Relaxed structures from a DFT study of the Al vacancy at the Al core of the 30° Shockley partial in AlAs (F-43m)

They can include metastable forms and reference structures, such as a clean host or a free molecule. Learned potentials proposed many of the starting structures, and made any amorphous part.

The defect in the dipole's cell (Al287As288, charge -2, net moment 1 μB), relaxed in r2SCAN:
575
Lattice="21.4726 -19.6914 0.9582 20.3661 19.6914 -0.876 0 0 16.0645" pbc="T T T"
As 12.509 9.422 -0.375
Al 28.777 10.228 -0.302
Al 14.838 10.261 -0.273
As 14.849 12.734 -0.276
As 17.221 6.144 -0.201
As 24.195 6.128 -0.154
Al 26.51 6.942 -0.204
Al 19.548 6.953 -0.162
As 19.515 9.412 -0.188
As 26.469 9.401 -0.221
Al 21.839 10.223 -0.177
As 21.834 12.683 -0.154
Al 17.187 13.537 -0.186
Al 24.152 13.497 -0.177
As 21.956 2.855 -0.069
Al 17.293 3.686 -0.129
Al 24.271 3.668 -0.084
As 17.235 16.001 -0.128
As 24.169 15.956 -0.108
Al 19.572 16.818 -0.078
Al 15.244 0.412 0.036
As 12.996 -0.463 0.1
As 19.782 -0.415 0.057
Al 22.091 0.398 0.054
Al 19.908 -2.872 0.171
Al 26.895 -2.868 0.243
Al 13.018 -2.927 0.271
As 29.331 -6.958 0.393
As 31.658 -3.603 0.382
Al 10.749 -6.312 0.462
Al 31.655 -6.073 0.481
As 10.781 -3.9 0.465
As 8.405 -7.02 0.598
Al 6.107 -2.906 0.715
Al 33.998 -2.787 0.765
As 6.146 -0.433 0.873
As 41.168 -0.406 1.006
Al 3.904 0.438 0.952
Al 38.843 0.424 1.011
As 34.132 -0.334 1.086
As 4.234 2.884 1.2
Al 6.599 3.677 1.28
Al 34.508 3.742 1.448
As 6.652 6.142 1.376
As 34.575 6.195 1.503
As 32.201 3.031 1.643
Al 8.999 6.934 1.553
Al 11.342 10.27 1.611
As 11.444 2.817 1.66
As 13.709 6.141 1.71
Al 29.962 6.993 1.677
As 16.015 9.431 1.748
As 29.941 9.443 1.691
As 9.598 -0.62 1.762
Al 13.768 3.678 1.786
As 27.669 6.132 1.8
Al 16.038 6.966 1.787
As 22.999 9.403 1.83
Al 18.345 10.242 1.81
Al 25.317 10.215 1.796
As 18.351 12.706 1.825
As 25.303 12.673 1.817
As 18.473 2.865 1.904
As 25.433 2.855 1.935
Al 20.793 3.675 1.928
Al 27.748 3.665 1.854
As 20.717 6.134 1.856
Al 23.039 6.944 1.854
Al 20.678 13.517 1.855
As 20.72 15.979 1.922
Al 23.044 16.806 1.918
As 30.031 -0.44 1.996
Al 11.795 0.396 2.031
Al 21.046 -15.99 2.144
As 16.337 -0.415 2.09
As 23.257 -0.423 2.081
Al 18.636 0.41 2.064
Al 25.564 0.397 2.068
As 18.724 -16.815 2.166
As 21.13 -13.528 2.234
As 21.079 -3.692 2.192
Al 16.447 -2.873 2.207
Al 23.397 -2.878 2.203
Al 16.513 -12.694 2.294
Al 23.455 -12.71 2.25
As 16.527 -10.236 2.327
As 23.483 -10.249 2.282
Al 18.838 -9.422 2.282
Al 25.812 -9.434 2.33
As 18.82 -6.964 2.269
As 25.804 -6.976 2.305
Al 14.186 -6.171 2.341
Al 21.135 -6.149 2.255
As 14.152 -3.713 2.293
As 28.089 -3.697 2.292
Al 30.414 -2.83 2.331
Al 32.168 0.671 2.281
Al 28.133 -6.15 2.377
Al 9.574 -3.024 2.398
As 30.492 -10.279 2.471
Al 11.899 -9.467 2.459
As 11.891 -7.023 2.485
As 32.829 -6.945 2.516
Al 7.249 -6.211 2.623
Al 35.168 -6.138 2.696
As 7.257 -3.759 2.675
As 35.215 -3.676 2.751
Al 7.5 0.397 2.768
Al 37.568 -2.872 2.86
As 2.785 -0.418 2.942
As 37.781 -0.419 3.044
Al 0.49 0.422 2.973
Al 35.479 0.394 3.082
As 7.824 2.817 3.271
As 35.65 2.863 3.413
Al 33.432 6.992 3.538
Al 10.197 3.592 3.607
As 10.181 6.078 3.588
As 12.51 9.42 3.642
Al 31.153 3.809 3.713
As 31.107 6.246 3.691
Al 12.511 6.943 3.696
Al 14.844 10.243 3.75
Al 28.79 10.23 3.721
As 14.958 2.861 3.833
As 17.216 6.144 3.812
Al 26.522 6.945 3.814
As 19.514 9.417 3.822
As 26.478 9.406 3.797
Al 21.838 10.231 3.836
As 14.861 12.709 3.757
Al 17.194 13.521 3.84
Al 24.162 13.512 3.835
As 28.896 2.852 3.876
Al 17.285 3.682 3.889
Al 24.284 3.67 3.939
As 24.205 6.131 3.866
Al 19.544 6.955 3.851
As 21.84 12.694 3.855
As 17.247 15.982 3.912
As 24.207 15.976 3.897
Al 19.58 16.808 3.948
As 21.968 2.859 3.951
As 22.204 -16.81 4.142
As 12.811 -0.433 4.13
As 19.811 -0.413 4.082
As 26.704 -0.425 4.113
Al 15.122 0.409 4.061
Al 22.118 0.403 4.085
Al 29.012 0.376 4.059
Al 17.582 -15.992 4.197
Al 24.541 -15.986 4.167
As 17.609 -3.691 4.219
As 24.577 -3.697 4.233
Al 19.916 -2.87 4.193
As 17.662 -13.526 4.286
As 24.62 -13.524 4.259
Al 19.975 -12.706 4.252
Al 26.958 -12.714 4.332
As 19.997 -10.243 4.287
Al 15.371 -9.427 4.348
Al 22.318 -9.426 4.287
As 15.353 -6.972 4.342
As 22.304 -6.967 4.272
Al 24.63 -6.153 4.3
Al 17.66 -6.149 4.279
Al 12.965 -2.89 4.283
Al 26.904 -2.873 4.273
As 13.068 -10.255 4.446
As 26.992 -10.247 4.35
As 29.341 -6.952 4.407
As 31.698 -3.593 4.402
Al 29.329 -9.427 4.456
Al 10.705 -6.174 4.477
Al 31.671 -6.078 4.495
As 10.668 -3.705 4.474
As 8.403 -7.007 4.619
Al 6.166 -2.891 4.724
Al 34.08 -2.851 4.782
As 6.369 -0.424 4.817
Al 4.049 0.413 4.915
Al 32.289 0.661 4.884
As 41.202 -0.419 5.058
Al 38.909 0.421 5.095
As 34.445 -0.443 5.152
As 4.256 2.871 5.199
Al 6.616 3.661 5.278
As 6.661 6.132 5.378
Al 34.571 3.752 5.464
As 34.596 6.201 5.526
Al 9.004 6.929 5.565
Al 11.343 10.269 5.628
As 11.417 2.807 5.687
As 32.295 2.979 5.7
As 13.702 6.13 5.729
Al 29.978 6.977 5.737
As 29.947 9.431 5.722
Al 13.748 3.664 5.809
As 27.676 6.133 5.823
Al 16.034 6.954 5.806
As 16.018 9.416 5.77
As 22.994 9.406 5.843
Al 18.348 10.232 5.827
Al 25.312 10.217 5.81
As 18.362 12.692 5.845
As 25.297 12.673 5.833
As 18.471 2.867 5.918
Al 20.791 3.678 5.942
Al 27.757 3.669 5.883
As 20.714 6.138 5.869
Al 23.035 6.947 5.867
Al 20.687 13.514 5.871
As 20.741 15.974 5.938
Al 23.065 16.81 5.926
As 25.447 2.853 5.96
As 16.326 -0.414 6.068
As 23.284 -0.417 6.119
As 30.323 -0.356 6.063
Al 11.646 0.382 6.146
Al 18.626 0.411 6.06
Al 25.602 0.397 6.127
As 18.737 -16.81 6.189
Al 21.056 -15.984 6.163
As 21.085 -3.686 6.214
Al 16.43 -2.871 6.212
Al 23.406 -2.873 6.226
As 21.136 -13.522 6.252
Al 16.532 -12.686 6.314
Al 23.46 -12.7 6.267
As 16.533 -10.23 6.349
As 23.491 -10.238 6.297
Al 18.844 -9.416 6.301
Al 25.821 -9.423 6.347
As 18.823 -6.958 6.29
As 25.822 -6.96 6.321
Al 14.178 -6.163 6.348
Al 21.139 -6.144 6.275
As 14.132 -3.706 6.287
As 28.133 -3.668 6.308
Al 28.154 -6.131 6.393
Al 30.465 -2.795 6.353
As 30.494 -10.282 6.486
Al 11.896 -9.456 6.458
As 11.879 -7.008 6.454
As 32.831 -6.944 6.537
Al 7.241 -6.203 6.645
Al 9.549 -2.97 6.569
Al 35.177 -6.161 6.728
As 7.242 -3.759 6.717
As 35.231 -3.703 6.799
Al 37.577 -2.875 6.894
As 9.585 -0.589 6.926
As 2.867 -0.415 6.91
Al 7.419 0.41 6.936
Al 0.574 0.422 6.97
As 37.788 -0.416 7.11
Al 35.501 0.459 7.176
As 7.785 2.844 7.304
As 35.675 2.904 7.457
Al 10.17 3.589 7.628
As 10.175 6.077 7.607
Al 33.438 6.989 7.564
As 31.145 6.141 7.723
Al 12.505 6.941 7.712
As 12.509 9.417 7.658
Al 28.777 10.235 7.732
As 14.965 2.859 7.848
Al 31.197 3.667 7.786
As 17.217 6.146 7.831
Al 26.511 6.941 7.832
As 19.513 9.416 7.843
As 26.47 9.401 7.81
Al 14.846 10.231 7.77
As 14.87 12.692 7.783
As 28.902 2.871 7.915
Al 17.283 3.687 7.904
As 24.195 6.13 7.879
Al 19.543 6.956 7.868
Al 21.836 10.229 7.853
As 21.835 12.689 7.877
Al 17.203 13.51 7.857
Al 24.153 13.509 7.853
As 17.27 15.969 7.928
As 24.184 15.968 7.922
As 21.961 2.858 7.964
Al 24.278 3.671 7.955
Al 19.603 16.806 7.966
As 12.93 -0.437 8.126
As 19.781 -0.41 8.096
As 26.85 -0.405 8.136
Al 15.19 0.406 8.075
Al 22.098 0.401 8.099
Al 29.191 0.437 8.105
As 22.226 -16.809 8.153
Al 17.615 -15.982 8.229
Al 24.56 -15.987 8.173
As 17.591 -3.685 8.232
As 24.603 -3.681 8.246
Al 19.903 -2.867 8.206
As 17.676 -13.519 8.308
As 24.63 -13.525 8.267
Al 19.988 -12.699 8.272
Al 26.968 -12.721 8.34
As 20.008 -10.237 8.303
Al 22.327 -9.419 8.304
As 22.318 -6.958 8.286
Al 17.648 -6.143 8.295
Al 24.643 -6.141 8.315
Al 12.976 -2.896 8.302
Al 26.936 -2.861 8.292
As 26.997 -10.251 8.363
Al 15.362 -9.423 8.366
As 15.337 -6.964 8.357
As 29.342 -6.951 8.425
As 31.691 -3.59 8.437
As 13.053 -10.244 8.461
Al 29.33 -9.427 8.472
Al 10.736 -6.258 8.498
Al 31.669 -6.075 8.518
As 10.734 -3.845 8.504
As 8.403 -7.012 8.63
Al 6.127 -2.877 8.748
Al 34.07 -2.848 8.805
As 6.205 -0.41 8.907
Al 3.949 0.429 8.975
As 34.329 -0.409 9.126
As 41.289 -0.423 9.062
Al 38.999 0.419 9.099
As 4.235 2.882 9.227
Al 6.599 3.673 9.304
As 6.654 6.14 9.404
Al 34.589 3.734 9.538
As 34.596 6.189 9.55
Al 9 6.928 9.583
Al 11.341 10.267 9.644
As 11.431 2.811 9.697
As 13.704 6.135 9.744
Al 29.973 6.981 9.723
As 29.944 9.435 9.718
As 32.317 2.923 9.844
Al 13.751 3.671 9.819
As 27.672 6.135 9.833
Al 16.034 6.957 9.826
As 16.017 9.42 9.796
Al 18.347 10.234 9.849
Al 25.31 10.218 9.824
As 25.297 12.674 9.847
As 18.462 2.865 9.934
Al 27.753 3.671 9.936
As 20.71 6.135 9.886
Al 23.031 6.946 9.883
As 22.993 9.405 9.859
As 18.358 12.695 9.873
Al 20.684 13.513 9.895
As 9.532 -0.597 10.03
As 25.443 2.853 9.967
Al 20.783 3.677 9.955
As 20.735 15.974 9.971
Al 23.059 16.807 9.956
As 16.305 -0.412 10.126
As 23.304 -0.414 10.106
Al 11.71 0.378 10.092
Al 18.609 0.41 10.092
Al 25.631 0.398 10.117
As 18.767 -16.811 10.214
Al 21.078 -15.985 10.181
As 21.089 -3.685 10.219
Al 16.426 -2.869 10.239
Al 23.41 -2.87 10.234
As 30.299 -0.377 10.233
As 21.148 -13.523 10.269
Al 16.531 -12.69 10.334
Al 23.47 -12.704 10.281
As 23.495 -10.241 10.313
Al 18.845 -9.417 10.314
As 18.825 -6.959 10.297
As 25.82 -6.962 10.337
Al 21.142 -6.142 10.285
As 14.126 -3.697 10.322
As 28.123 -3.671 10.334
As 16.533 -10.233 10.359
Al 25.823 -9.425 10.361
Al 14.173 -6.155 10.374
Al 28.15 -6.133 10.412
Al 30.462 -2.829 10.421
As 30.492 -10.283 10.504
Al 11.892 -9.447 10.491
As 11.875 -6.999 10.516
Al 9.551 -2.961 10.48
Al 32.549 0.555 10.524
As 32.827 -6.948 10.557
Al 7.241 -6.201 10.651
Al 35.172 -6.161 10.739
As 7.249 -3.758 10.714
As 35.227 -3.709 10.808
Al 37.582 -2.899 10.901
Al 7.511 0.398 10.886
As 2.838 -0.419 10.99
Al 0.543 0.417 11.042
As 37.887 -0.454 11.086
Al 35.618 0.368 11.134
As 7.798 2.834 11.316
As 35.71 2.854 11.495
Al 10.174 3.584 11.633
As 10.178 6.073 11.624
Al 33.427 6.999 11.574
As 31.114 6.223 11.722
Al 12.506 6.94 11.728
As 12.508 9.417 11.676
Al 28.784 10.237 11.739
As 17.213 6.137 11.849
Al 26.513 6.952 11.843
As 26.473 9.411 11.822
Al 14.839 10.244 11.792
As 14.856 12.712 11.807
As 14.948 2.854 11.866
As 28.901 2.861 11.932
Al 17.276 3.676 11.923
Al 31.185 3.777 11.879
As 24.197 6.132 11.89
Al 19.54 6.95 11.886
As 19.514 9.411 11.861
Al 21.838 10.226 11.871
As 21.842 12.688 11.894
Al 17.191 13.518 11.882
Al 24.161 13.508 11.87
As 24.205 15.971 11.942
As 21.957 2.858 11.972
Al 24.271 3.672 11.962
As 17.241 15.977 11.965
Al 19.576 16.805 11.989
As 19.805 -0.415 12.092
Al 15.097 0.402 12.113
Al 22.11 0.402 12.089
As 22.219 -16.812 12.187
Al 17.616 -15.983 12.247
Al 24.551 -15.988 12.2
As 17.608 -3.692 12.24
Al 19.915 -2.871 12.216
As 12.777 -0.428 12.205
As 26.783 -0.406 12.153
As 17.68 -13.519 12.324
As 24.625 -13.526 12.293
Al 19.989 -12.7 12.286
As 20.005 -10.238 12.318
Al 22.324 -9.421 12.318
As 22.31 -6.962 12.301
Al 17.66 -6.148 12.306
Al 24.636 -6.146 12.332
As 24.588 -3.689 12.26
Al 12.955 -2.882 12.329
Al 26.915 -2.858 12.317
Al 29.126 0.395 12.273
Al 26.96 -12.714 12.36
As 26.99 -10.249 12.382
Al 15.371 -9.425 12.377
As 15.352 -6.971 12.364
As 29.331 -6.959 12.442
As 13.067 -10.249 12.465
Al 29.325 -9.43 12.487
Al 10.699 -6.164 12.526
Al 31.655 -6.082 12.537
As 10.657 -3.693 12.544
As 31.659 -3.615 12.478
As 8.398 -7.002 12.642
Al 33.998 -2.74 12.728
Al 6.162 -2.9 12.76
As 33.985 -0.263 12.808
As 6.36 -0.433 12.906
Al 4.049 0.414 12.99
As 41.195 -0.422 13.107
Al 38.893 0.416 13.165
As 4.253 2.874 13.244
Al 6.606 3.68 13.311
As 6.657 6.145 13.417
Al 34.433 3.753 13.488
As 34.589 6.205 13.548
Al 9.002 6.935 13.595
As 32.274 2.74 13.725
As 11.395 2.784 13.731
Al 29.961 7.005 13.741
As 29.938 9.452 13.737
Al 11.343 10.273 13.66
Al 13.739 3.649 13.842
As 13.694 6.119 13.763
As 27.663 6.145 13.845
Al 16.028 6.948 13.841
As 16.014 9.413 13.808
Al 25.312 10.211 13.841
As 18.472 2.863 13.947
Al 27.728 3.679 13.915
As 20.715 6.134 13.901
Al 23.035 6.943 13.898
As 22.995 9.401 13.876
Al 18.345 10.229 13.864
As 18.358 12.69 13.884
As 25.295 12.667 13.868
Al 20.683 13.509 13.907
As 25.418 2.854 13.977
Al 20.791 3.675 13.97
As 20.732 15.97 13.978
Al 23.053 16.806 13.962
As 16.346 -0.421 14.091
As 23.246 -0.425 14.119
Al 18.64 0.409 14.082
Al 25.552 0.392 14.111
As 18.752 -16.815 14.239
Al 21.064 -15.986 14.206
As 21.079 -3.692 14.239
Al 16.444 -2.877 14.241
Al 23.397 -2.878 14.249
As 30.478 -0.288 14.191
As 21.137 -13.524 14.288
Al 16.521 -12.687 14.342
Al 23.459 -12.703 14.3
As 23.486 -10.243 14.33
Al 18.842 -9.418 14.33
As 18.822 -6.961 14.317
Al 21.137 -6.148 14.303
As 14.149 -3.717 14.31
As 28.11 -3.684 14.345
Al 11.654 0.374 14.27
As 16.532 -10.23 14.376
Al 25.815 -9.429 14.38
As 25.81 -6.97 14.354
Al 14.187 -6.173 14.377
Al 28.138 -6.136 14.427
Al 30.401 -2.696 14.399
As 30.494 -10.279 14.518
Al 11.897 -9.465 14.482
As 11.89 -7.023 14.478
As 32.823 -6.943 14.57
Al 7.241 -6.222 14.675
Al 35.143 -6.085 14.736
Al 9.543 -3.019 14.655
As 7.232 -3.776 14.756
As 35.158 -3.599 14.785
Al 37.515 -2.832 14.905
As 2.833 -0.418 14.961
Al 0.541 0.418 15.02
Al 7.355 0.428 15.01
Al 35.144 0.517 15.03
As 37.537 -0.363 15.069
As 9.538 -0.611 15.277
As 7.777 2.854 15.34
As 35.612 2.917 15.454
Al 31.154 3.727 15.625
As 10.172 6.085 15.641
Al 33.414 6.991 15.574
Al 10.167 3.602 15.664
As 31.106 6.194 15.723
Al 12.507 6.944 15.744
As 14.973 2.858 15.879
As 28.869 2.854 15.908
Al 29.012 0.37 15.963
As 26.695 -0.423 16.133
As 22.222 -16.813 16.199
Al 17.564 -15.992 16.245
Al 24.553 -15.986 16.213
As 17.657 -13.527 16.335
As 24.624 -13.525 16.304
Al 19.97 -12.708 16.302
As 19.997 -10.246 16.335
Al 22.316 -9.429 16.336
As 22.303 -6.97 16.319
Al 24.627 -6.155 16.346
Al 17.653 -6.15 16.325
As 17.599 -3.692 16.262
As 24.572 -3.7 16.278
Al 26.961 -12.719 16.377
As 26.99 -10.253 16.398
Al 15.362 -9.429 16.393
As 15.344 -6.972 16.386
As 13.052 -10.245 16.487
Al 29.325 -9.43 16.503
